| compound | system | functional | remark | result |
|---|---|---|---|---|
| Hf(C2H5)2F2 + Zn(C2H5)2 → Hf(C2H5)3F + Zn(C2H5)F (gas-phase ligand exchange) | - | collision-limit rate theory on PW6B95-D3(BJ)//ωB97X-D3(BJ) | not checked against measurements; no saddle was found, and the real rate may be far lower; one step's saddle wasn't found in DFT | log10 of an upper bound on the rate constant in cm³ molecule⁻¹ s⁻¹ (100 °C, high-pressure limit) -26.8; log10 of an upper bound on the rate constant in cm³ molecule⁻¹ s⁻¹ (200 °C, high-pressure limit) -23.3; log10 of an upper bound on the rate constant in cm³ molecule⁻¹ s⁻¹ (300 °C, high-pressure limit) -20.9; log10 of an upper bound on the rate constant in cm³ molecule⁻¹ s⁻¹ (400 °C, high-pressure limit) -19.2 |
| the gas-phase protolysis Cu(hfac)(cod) + CH3OH → Cu(CH3O)(cod) + Hhfac | Hhfac: hexafluoroacetylacetone (enol), cod: 1,5-cyclooctadiene, hfac: hexafluoroacetylacetonate | collision-limit rate theory on ωB97M-V//ωB97X-D3(BJ) | this method missed its lab check on rates; no saddle was found, and the real rate may be far lower | log10 of an upper bound on the rate constant in cm³ molecule⁻¹ s⁻¹ (100 °C, high-pressure limit) -29.0; log10 of an upper bound on the rate constant in cm³ molecule⁻¹ s⁻¹ (200 °C, high-pressure limit) -24.5; log10 of an upper bound on the rate constant in cm³ molecule⁻¹ s⁻¹ (300 °C, high-pressure limit) -21.5; log10 of an upper bound on the rate constant in cm³ molecule⁻¹ s⁻¹ (400 °C, high-pressure limit) -19.5 |
| gas-phase reaction HfHCl3 + H2 → HfH2Cl2 + HCl | - | collision-limit rate theory on CCSD(T)//ωB97X-D3(BJ) | the same calculation in ωB97M-V missed its lab check on rates; no saddle was found, and the real rate may be far lower | log10 of an upper bound on the rate constant in cm³ molecule⁻¹ s⁻¹ (100 °C, high-pressure limit) -36.1; log10 of an upper bound on the rate constant in cm³ molecule⁻¹ s⁻¹ (200 °C, high-pressure limit) -30.0; log10 of an upper bound on the rate constant in cm³ molecule⁻¹ s⁻¹ (300 °C, high-pressure limit) -26.1; log10 of an upper bound on the rate constant in cm³ molecule⁻¹ s⁻¹ (400 °C, high-pressure limit) -23.4 |
| gas-phase reaction Mo(OH)3Cl + H2O → Mo(OH)4 + HCl | - | collision-limit rate theory on CCSD(T)//ωB97X-D3(BJ) | the same calculation in ωB97M-V missed its lab check on rates; no saddle was found, and the real rate may be far lower | log10 of an upper bound on the rate constant in cm³ molecule⁻¹ s⁻¹ (100 °C, high-pressure limit) -18.9; log10 of an upper bound on the rate constant in cm³ molecule⁻¹ s⁻¹ (200 °C, high-pressure limit) -16.7; log10 of an upper bound on the rate constant in cm³ molecule⁻¹ s⁻¹ (300 °C, high-pressure limit) -15.3; log10 of an upper bound on the rate constant in cm³ molecule⁻¹ s⁻¹ (400 °C, high-pressure limit) -14.2 |
| homogeneous gas reaction TiI4 + GeH3 → TiI3 + GeH3I (abstraction route) | - | collision theory for hard spheres 5 Å across | not checked against measurements; no saddle was found, and the real rate may be far lower | log10 of an upper bound on the rate constant in cm³ molecule⁻¹ s⁻¹ (100 °C, high-pressure limit) -9.6; log10 of an upper bound on the rate constant in cm³ molecule⁻¹ s⁻¹ (200 °C, high-pressure limit) -9.5; log10 of an upper bound on the rate constant in cm³ molecule⁻¹ s⁻¹ (300 °C, high-pressure limit) -9.5; log10 of an upper bound on the rate constant in cm³ molecule⁻¹ s⁻¹ (400 °C, high-pressure limit) -9.4 |
| the gas-phase protolysis RhCl3 + CH3CH(CH3)OH → Rh(CH3CH(CH3)O)Cl2 + HCl | - | collision-limit rate theory on PBE0-D3(BJ)//ωB97X-D3(BJ) | the same calculation in ωB97M-V missed its lab check on rates; no saddle was found, and the real rate may be far lower; a ground state's spin is unsure | log10 of an upper bound on the rate constant in cm³ molecule⁻¹ s⁻¹ (100 °C, high-pressure limit) -11.9; log10 of an upper bound on the rate constant in cm³ molecule⁻¹ s⁻¹ (200 °C, high-pressure limit) -11.8; log10 of an upper bound on the rate constant in cm³ molecule⁻¹ s⁻¹ (300 °C, high-pressure limit) -11.6; log10 of an upper bound on the rate constant in cm³ molecule⁻¹ s⁻¹ (400 °C, high-pressure limit) -11.6 |
| gas-phase reaction W(CH3O)3Cl2 + CH3OH → W(CH3O)4Cl + HCl | - | collision-limit rate theory on r2SCAN-D4//ωB97X-D3(BJ) | the same calculation in ωB97M-V missed its lab check on rates; no saddle was found, and the real rate may be far lower; a second search found a slower path, over a saddle; strong spin-orbit coupling is left out | log10 of an upper bound on the rate constant in cm³ molecule⁻¹ s⁻¹ (100 °C, high-pressure limit) -12.7; log10 of an upper bound on the rate constant in cm³ molecule⁻¹ s⁻¹ (200 °C, high-pressure limit) -12.2; log10 of an upper bound on the rate constant in cm³ molecule⁻¹ s⁻¹ (300 °C, high-pressure limit) -11.9; log10 of an upper bound on the rate constant in cm³ molecule⁻¹ s⁻¹ (400 °C, high-pressure limit) -11.7 |
| homogeneous gas reaction Al(CH3)2Cl + GeH3 → Al(CH3)2 + GeH3Cl (abstraction route) | - | collision-limit rate theory on ωB97M-V//ωB97X-D3(BJ) | no saddle was found, and the real rate may be far lower | log10 of an upper bound on the rate constant in cm³ molecule⁻¹ s⁻¹ (100 °C, high-pressure limit) -25.8; log10 of an upper bound on the rate constant in cm³ molecule⁻¹ s⁻¹ (200 °C, high-pressure limit) -22.4; log10 of an upper bound on the rate constant in cm³ molecule⁻¹ s⁻¹ (300 °C, high-pressure limit) -20.1; log10 of an upper bound on the rate constant in cm³ molecule⁻¹ s⁻¹ (400 °C, high-pressure limit) -18.5 |
| homogeneous gas reaction SiH(CH3)3 + F → SiH(CH2)(CH3)2 + HF (abstraction by F) | - | collision theory for hard spheres 5 Å across | not checked against measurements; no saddle was found, and the real rate may be far lower | log10 of an upper bound on the rate constant in cm³ molecule⁻¹ s⁻¹ (100 °C, high-pressure limit) -9.2; log10 of an upper bound on the rate constant in cm³ molecule⁻¹ s⁻¹ (200 °C, high-pressure limit) -9.2; log10 of an upper bound on the rate constant in cm³ molecule⁻¹ s⁻¹ (300 °C, high-pressure limit) -9.2; log10 of an upper bound on the rate constant in cm³ molecule⁻¹ s⁻¹ (400 °C, high-pressure limit) -9.1 |
| Al(C2H5)Cl2 + Zn(C2H5)2 → Al(C2H5)2Cl + Zn(C2H5)Cl (gas-phase ligand exchange) | - | collision-limit rate theory on PBE0-D3(BJ)//ωB97X-D3(BJ) | not checked against measurements; no saddle was found, and the real rate may be far lower | log10 of an upper bound on the rate constant in cm³ molecule⁻¹ s⁻¹ (100 °C, high-pressure limit) -9.7; log10 of an upper bound on the rate constant in cm³ molecule⁻¹ s⁻¹ (200 °C, high-pressure limit) -9.7; log10 of an upper bound on the rate constant in cm³ molecule⁻¹ s⁻¹ (300 °C, high-pressure limit) -9.7; log10 of an upper bound on the rate constant in cm³ molecule⁻¹ s⁻¹ (400 °C, high-pressure limit) -9.8 |
| Ti(CH3)2F2 + Al(CH3)3 → Ti(CH3)3F + Al(CH3)2F (gas-phase ligand exchange) | - | collision-limit rate theory on ωB97M-V//ωB97X-D3(BJ) | not checked against measurements; no saddle was found, and the real rate may be far lower | log10 of an upper bound on the rate constant in cm³ molecule⁻¹ s⁻¹ (100 °C, high-pressure limit) -11.5; log10 of an upper bound on the rate constant in cm³ molecule⁻¹ s⁻¹ (200 °C, high-pressure limit) -10.9; log10 of an upper bound on the rate constant in cm³ molecule⁻¹ s⁻¹ (300 °C, high-pressure limit) -10.5; log10 of an upper bound on the rate constant in cm³ molecule⁻¹ s⁻¹ (400 °C, high-pressure limit) -10.2 |
| gas-phase protolysis Cu(P(CH3)3)(acac) + N2H4 → Cu(P(CH3)3)(NH2NH) + Hacac | Hacac: acetylacetone (enol), acac: acetylacetonate | collision-limit rate theory on PBE0-D3(BJ)//ωB97X-D3(BJ) | the same calculation in ωB97M-V missed its lab check on rates; no saddle was found, and the real rate may be far lower | log10 of an upper bound on the rate constant in cm³ molecule⁻¹ s⁻¹ (100 °C, high-pressure limit) -23.8; log10 of an upper bound on the rate constant in cm³ molecule⁻¹ s⁻¹ (200 °C, high-pressure limit) -20.5; log10 of an upper bound on the rate constant in cm³ molecule⁻¹ s⁻¹ (300 °C, high-pressure limit) -18.3; log10 of an upper bound on the rate constant in cm³ molecule⁻¹ s⁻¹ (400 °C, high-pressure limit) -16.7 |
| gas-phase reaction TiH2Br2 + H2 → TiH3Br + HBr | - | collision-limit rate theory on PBE0-D3(BJ)//ωB97X-D3(BJ) | the same calculation in ωB97M-V missed its lab check on rates; no saddle was found, and the real rate may be far lower | log10 of an upper bound on the rate constant in cm³ molecule⁻¹ s⁻¹ (100 °C, high-pressure limit) -36.0; log10 of an upper bound on the rate constant in cm³ molecule⁻¹ s⁻¹ (200 °C, high-pressure limit) -30.1; log10 of an upper bound on the rate constant in cm³ molecule⁻¹ s⁻¹ (300 °C, high-pressure limit) -26.2; log10 of an upper bound on the rate constant in cm³ molecule⁻¹ s⁻¹ (400 °C, high-pressure limit) -23.5 |
| AlHF2 + BH3 → AlH2F + BH2F (gas-phase ligand exchange) | - | collision-limit rate theory on PBE0-D3(BJ)//ωB97X-D3(BJ) | not checked against measurements; no saddle was found, and the real rate may be far lower; the pair may be trapped as a complex | log10 of an upper bound on the rate constant in cm³ molecule⁻¹ s⁻¹ (100 °C, high-pressure limit) -13.1; log10 of an upper bound on the rate constant in cm³ molecule⁻¹ s⁻¹ (200 °C, high-pressure limit) -12.1; log10 of an upper bound on the rate constant in cm³ molecule⁻¹ s⁻¹ (300 °C, high-pressure limit) -11.5; log10 of an upper bound on the rate constant in cm³ molecule⁻¹ s⁻¹ (400 °C, high-pressure limit) -11.1 |
| vapor-phase oxidative addition reaction between Ir(acac)(CO) and H2S yielding IrH(acac)(SH)(CO) | acac: acetylacetonate | collision theory for hard spheres 5 Å across | not checked against measurements; no saddle was found, and the real rate may be far lower; may be far slower at low pressure | log10 of an upper bound on the rate constant in cm³ molecule⁻¹ s⁻¹ (100 °C, high-pressure limit) -9.4; log10 of an upper bound on the rate constant in cm³ molecule⁻¹ s⁻¹ (200 °C, high-pressure limit) -9.3; log10 of an upper bound on the rate constant in cm³ molecule⁻¹ s⁻¹ (300 °C, high-pressure limit) -9.3; log10 of an upper bound on the rate constant in cm³ molecule⁻¹ s⁻¹ (400 °C, high-pressure limit) -9.3 |
| HfHCl3 + BH3 → HfH2Cl2 + BH2Cl (gas-phase ligand exchange) | - | collision-limit rate theory on PW6B95-D3(BJ)//ωB97X-D3(BJ) | not checked against measurements; no saddle was found, and the real rate may be far lower; the pair may be trapped as a complex | log10 of an upper bound on the rate constant in cm³ molecule⁻¹ s⁻¹ (100 °C, high-pressure limit) -23.9; log10 of an upper bound on the rate constant in cm³ molecule⁻¹ s⁻¹ (200 °C, high-pressure limit) -20.6; log10 of an upper bound on the rate constant in cm³ molecule⁻¹ s⁻¹ (300 °C, high-pressure limit) -18.3; log10 of an upper bound on the rate constant in cm³ molecule⁻¹ s⁻¹ (400 °C, high-pressure limit) -16.8 |
| WH2Cl3 + BH3 → WH3Cl2 + BH2Cl (gas-phase ligand exchange) | - | collision-limit rate theory on CCSD(T)//ωB97X-D3(BJ) | not checked against measurements; no saddle was found, and the real rate may be far lower; a structure keeps a stray imaginary mode; strong spin-orbit coupling is left out | log10 of an upper bound on the rate constant in cm³ molecule⁻¹ s⁻¹ (100 °C, high-pressure limit) -10.2; log10 of an upper bound on the rate constant in cm³ molecule⁻¹ s⁻¹ (200 °C, high-pressure limit) -9.9; log10 of an upper bound on the rate constant in cm³ molecule⁻¹ s⁻¹ (300 °C, high-pressure limit) -9.7; log10 of an upper bound on the rate constant in cm³ molecule⁻¹ s⁻¹ (400 °C, high-pressure limit) -9.6 |
| gas-phase reaction GaF3 + H2O2 → Ga(OOH)F2 + HF | - | collision-limit rate theory on ωB97M-V//ωB97X-D3(BJ) | this method missed its lab check on rates; no saddle was found, and the real rate may be far lower | log10 of an upper bound on the rate constant in cm³ molecule⁻¹ s⁻¹ (100 °C, high-pressure limit) -13.2; log10 of an upper bound on the rate constant in cm³ molecule⁻¹ s⁻¹ (200 °C, high-pressure limit) -12.4; log10 of an upper bound on the rate constant in cm³ molecule⁻¹ s⁻¹ (300 °C, high-pressure limit) -11.8; log10 of an upper bound on the rate constant in cm³ molecule⁻¹ s⁻¹ (400 °C, high-pressure limit) -11.4 |
| gas-phase reaction Ru(CH3O)F4 + CH3OH → Ru(CH3O)2F3 + HF | - | collision-limit rate theory on PBE0-D3(BJ)//ωB97X-D3(BJ) | the same calculation in ωB97M-V missed its lab check on rates; no saddle was found, and the real rate may be far lower; a ground state's spin is unsure; needs a change of spin, so may be far slower | log10 of an upper bound on the rate constant in cm³ molecule⁻¹ s⁻¹ (100 °C, quartet path, high-pressure limit) -9.5; log10 of an upper bound on the rate constant in cm³ molecule⁻¹ s⁻¹ (200 °C, quartet path, high-pressure limit) -9.7; log10 of an upper bound on the rate constant in cm³ molecule⁻¹ s⁻¹ (300 °C, quartet path, high-pressure limit) -9.8; log10 of an upper bound on the rate constant in cm³ molecule⁻¹ s⁻¹ (400 °C, quartet path, high-pressure limit) -9.9 |
| gas-phase oxidative addition Ru(chd)(CO)2 + HBr → RuH(chd)Br(CO)2 | chd: 1,3-cyclohexadiene | collision theory for hard spheres 5 Å across | not checked against measurements; no saddle was found, and the real rate may be far lower; may be far slower at low pressure | log10 of an upper bound on the rate constant in cm³ molecule⁻¹ s⁻¹ (100 °C, high-pressure limit) -9.5; log10 of an upper bound on the rate constant in cm³ molecule⁻¹ s⁻¹ (200 °C, high-pressure limit) -9.5; log10 of an upper bound on the rate constant in cm³ molecule⁻¹ s⁻¹ (300 °C, high-pressure limit) -9.5; log10 of an upper bound on the rate constant in cm³ molecule⁻¹ s⁻¹ (400 °C, high-pressure limit) -9.4 |
| gas-phase insertion Co(tmeda)Cl2 + SiF2 → Co(SiClF2)(tmeda)Cl | tmeda: tetramethylethylenediamine | collision theory for hard spheres 5 Å across | not checked against measurements; no saddle was found, and the real rate may be far lower; may be far slower at low pressure | log10 of an upper bound on the rate constant in cm³ molecule⁻¹ s⁻¹ (100 °C, high-pressure limit) -9.5; log10 of an upper bound on the rate constant in cm³ molecule⁻¹ s⁻¹ (200 °C, high-pressure limit) -9.5; log10 of an upper bound on the rate constant in cm³ molecule⁻¹ s⁻¹ (300 °C, high-pressure limit) -9.4; log10 of an upper bound on the rate constant in cm³ molecule⁻¹ s⁻¹ (400 °C, high-pressure limit) -9.4 |
| the gas-phase ligand exchange TaH3(CH3O)2 + BH3 → TaH4(CH3O) + BH2OCH3 | - | collision-limit rate theory on ωB97M-V//ωB97X-D3(BJ) | not checked against measurements; no saddle was found, and the real rate may be far lower; the pair may be trapped as a complex | log10 of an upper bound on the rate constant in cm³ molecule⁻¹ s⁻¹ (100 °C, high-pressure limit) -15.9; log10 of an upper bound on the rate constant in cm³ molecule⁻¹ s⁻¹ (200 °C, high-pressure limit) -14.2; log10 of an upper bound on the rate constant in cm³ molecule⁻¹ s⁻¹ (300 °C, high-pressure limit) -13.1; log10 of an upper bound on the rate constant in cm³ molecule⁻¹ s⁻¹ (400 °C, high-pressure limit) -12.3 |
| homogeneous gas reaction Pt(CH3)2(CO)2 + SiHCl → Pt(SiHClCH3)(CH3)(CO)2 (bond insertion) | - | collision theory for hard spheres 5 Å across | not checked against measurements; no saddle was found, and the real rate may be far lower; may be far slower at low pressure; a second search found a slower path, over a saddle | log10 of an upper bound on the rate constant in cm³ molecule⁻¹ s⁻¹ (100 °C, high-pressure limit) -9.5; log10 of an upper bound on the rate constant in cm³ molecule⁻¹ s⁻¹ (200 °C, high-pressure limit) -9.5; log10 of an upper bound on the rate constant in cm³ molecule⁻¹ s⁻¹ (300 °C, high-pressure limit) -9.4; log10 of an upper bound on the rate constant in cm³ molecule⁻¹ s⁻¹ (400 °C, high-pressure limit) -9.4 |
| homogeneous gas reaction YCl3 + SiCl2 → Y(SiCl3)Cl2 (bond insertion) | - | collision-limit rate theory on ωB97M-V//ωB97X-D3(BJ) | this method missed its lab check on rates; no saddle was found, and the real rate may be far lower; a species has a lower isomer; may be far slower at low pressure; the bond is only partly broken in the product | log10 of an upper bound on the rate constant in cm³ molecule⁻¹ s⁻¹ (100 °C, high-pressure limit) -9.6; log10 of an upper bound on the rate constant in cm³ molecule⁻¹ s⁻¹ (200 °C, high-pressure limit) -9.5; log10 of an upper bound on the rate constant in cm³ molecule⁻¹ s⁻¹ (300 °C, high-pressure limit) -9.5; log10 of an upper bound on the rate constant in cm³ molecule⁻¹ s⁻¹ (400 °C, high-pressure limit) -9.5 |
| protolytic ligand substitution of InF3(g) with (CH3)2NNH2(g) that produces In(CH3N(CH3)NH)F2(g) and releases HF(g) | - | collision-limit rate theory on ωB97M-V//ωB97X-D3(BJ) | this method missed its lab check on rates; no saddle was found, and the real rate may be far lower; the pair may be trapped as a complex | log10 of an upper bound on the rate constant in cm³ molecule⁻¹ s⁻¹ (100 °C, high-pressure limit) -12.4; log10 of an upper bound on the rate constant in cm³ molecule⁻¹ s⁻¹ (200 °C, high-pressure limit) -12.0; log10 of an upper bound on the rate constant in cm³ molecule⁻¹ s⁻¹ (300 °C, high-pressure limit) -11.7; log10 of an upper bound on the rate constant in cm³ molecule⁻¹ s⁻¹ (400 °C, high-pressure limit) -11.5 |
| the gas-phase reaction Mo(MeCp)(CO)(NO) + SiH(OSiH3)3 → MoH(Si(OSiH3)3)(MeCp)(CO)(NO) | second reactant: a molecular model of a hydride; surface modeled: silica | collision theory for hard spheres 5 Å across | not checked against measurements; no saddle was found, and the real rate may be far lower; a second search found a slower path, over a saddle | log10 of an upper bound on the rate constant in cm³ molecule⁻¹ s⁻¹ (100 °C, high-pressure limit) -9.7; log10 of an upper bound on the rate constant in cm³ molecule⁻¹ s⁻¹ (200 °C, high-pressure limit) -9.6; log10 of an upper bound on the rate constant in cm³ molecule⁻¹ s⁻¹ (300 °C, high-pressure limit) -9.6; log10 of an upper bound on the rate constant in cm³ molecule⁻¹ s⁻¹ (400 °C, high-pressure limit) -9.5 |
| gas-phase oxidative addition Rh(MeCp) + PH3 → RhH(MeCp)(PH2) | - | collision theory for hard spheres 5 Å across | not checked against measurements; no saddle was found, and the real rate may be far lower; needs a change of spin, so may be far slower; may be far slower at low pressure | log10 of an upper bound on the rate constant in cm³ molecule⁻¹ s⁻¹ (100 °C, singlet path, high-pressure limit) -9.4; log10 of an upper bound on the rate constant in cm³ molecule⁻¹ s⁻¹ (200 °C, singlet path, high-pressure limit) -9.3; log10 of an upper bound on the rate constant in cm³ molecule⁻¹ s⁻¹ (300 °C, singlet path, high-pressure limit) -9.3; log10 of an upper bound on the rate constant in cm³ molecule⁻¹ s⁻¹ (400 °C, singlet path, high-pressure limit) -9.3 |
| ZrH3F + SiH4 → ZrH4 + SiH3F (gas-phase ligand exchange) | - | collision-limit rate theory on PBE0-D3(BJ)//ωB97X-D3(BJ) | not checked against measurements; no saddle was found, and the real rate may be far lower | log10 of an upper bound on the rate constant in cm³ molecule⁻¹ s⁻¹ (100 °C, high-pressure limit) -27.6; log10 of an upper bound on the rate constant in cm³ molecule⁻¹ s⁻¹ (200 °C, high-pressure limit) -23.7; log10 of an upper bound on the rate constant in cm³ molecule⁻¹ s⁻¹ (300 °C, high-pressure limit) -21.2; log10 of an upper bound on the rate constant in cm³ molecule⁻¹ s⁻¹ (400 °C, high-pressure limit) -19.4 |
| the gas-phase ligand exchange CuI + BCl3 → CuCl + BCl2I | - | collision-limit rate theory on PW6B95-D3(BJ)//ωB97X-D3(BJ) | not checked against measurements; no saddle was found, and the real rate may be far lower | log10 of an upper bound on the rate constant in cm³ molecule⁻¹ s⁻¹ (100 °C, high-pressure limit) -19.2; log10 of an upper bound on the rate constant in cm³ molecule⁻¹ s⁻¹ (200 °C, high-pressure limit) -17.0; log10 of an upper bound on the rate constant in cm³ molecule⁻¹ s⁻¹ (300 °C, high-pressure limit) -15.6; log10 of an upper bound on the rate constant in cm³ molecule⁻¹ s⁻¹ (400 °C, high-pressure limit) -14.5 |
| MoHF5 + AlH3 → MoH2F4 + AlH2F (gas-phase ligand exchange) | - | collision theory for hard spheres 5 Å across | not checked against measurements; no saddle was found, and the real rate may be far lower; the pair may lose H2 instead | log10 of an upper bound on the rate constant in cm³ molecule⁻¹ s⁻¹ (100 °C, high-pressure limit) -9.4; log10 of an upper bound on the rate constant in cm³ molecule⁻¹ s⁻¹ (200 °C, high-pressure limit) -9.3; log10 of an upper bound on the rate constant in cm³ molecule⁻¹ s⁻¹ (300 °C, high-pressure limit) -9.3; log10 of an upper bound on the rate constant in cm³ molecule⁻¹ s⁻¹ (400 °C, high-pressure limit) -9.2 |
| gas-phase ligand exchange Hf(N(CH3)2)3Cp + Zn(C2H5)2 → Hf(N(CH3)2)2(C2H5)Cp + Zn(N(CH3)2)(C2H5) | - | collision-limit rate theory on ωB97M-V//ωB97X-D3(BJ) | not checked against measurements; no saddle was found, and the real rate may be far lower; one step's saddle wasn't found in DFT | log10 of an upper bound on the rate constant in cm³ molecule⁻¹ s⁻¹ (100 °C, high-pressure limit) -18.4; log10 of an upper bound on the rate constant in cm³ molecule⁻¹ s⁻¹ (200 °C, high-pressure limit) -16.4; log10 of an upper bound on the rate constant in cm³ molecule⁻¹ s⁻¹ (300 °C, high-pressure limit) -15.1; log10 of an upper bound on the rate constant in cm³ molecule⁻¹ s⁻¹ (400 °C, high-pressure limit) -14.2 |
| YCl3 + Al(C2H5)3 → Y(C2H5)Cl2 + Al(C2H5)2Cl (gas-phase ligand exchange) | - | collision-limit rate theory on PBE0-D3(BJ)//ωB97X-D3(BJ) | not checked against measurements; no saddle was found, and the real rate may be far lower; the pair may be trapped as a complex | log10 of an upper bound on the rate constant in cm³ molecule⁻¹ s⁻¹ (100 °C, high-pressure limit) -15.5; log10 of an upper bound on the rate constant in cm³ molecule⁻¹ s⁻¹ (200 °C, high-pressure limit) -14.0; log10 of an upper bound on the rate constant in cm³ molecule⁻¹ s⁻¹ (300 °C, high-pressure limit) -13.0; log10 of an upper bound on the rate constant in cm³ molecule⁻¹ s⁻¹ (400 °C, high-pressure limit) -12.3 |